Within rev-vdW-DF2, single I atom on the (110) facet of RhAl terminated by both Al and Rh, precovered with 4.9 I per square nanometre (in-plane cell area 1.01 nm²) is found to have a minimum adsorbate–surface I–Rh distance of 2.75 Å and a minimum adsorbate–surface I–Al distance of 2.82 Å.